Calculated properties

We ran ωB97M-V/SMD//B3LYP-D4 on the fourth transition state in the aqueous cleavage of the Ge-O bond of Ge(OH)3-OSiH3 (a cluster model of SiGe's oxide) by water (2 further explicit waters, in pure water, associative path; at this point: Ge-O breaks) and found that its Wiberg index of the scissile Ge–O bond to the leaving group is 0.16, its partial charge on the central Ge from IAO population analysis is 1.76 e and its IAO atomic charge on the departing O atom is -0.88 e.